PBEsol gives LiVS2 (space group R3m) (temperature: 300) a lattice thermal conductivity along c at 300 K by the Boltzmann equation in PBEsol of 3.67 W/(m K).
PBEsol predicts that copper sulfide (Cu2S) (space group #96) (temperature: 300) has a lattice thermal conductivity along c at 300 K by the Boltzmann equation in PBEsol of 1.22 W/(m K). When Cu2S (phase not stated) is measured, the thermal conductivity is 0.00418 W/(cm K) (293.2 K, electrical conductivity 370 S/cm).
PBEsol gives zinc beryllium selenide (ZnBeSe2) (space group #160) (temperature: 300) a lattice thermal conductivity along c at 300 K by the Boltzmann equation in PBEsol of 19.24 W/(m K).
PBEsol predicts that chalcopyrite BeSiN2 (temperature: 300) has a lattice thermal conductivity along c at 300 K by the Boltzmann equation in PBEsol of 208.05 W/(m K).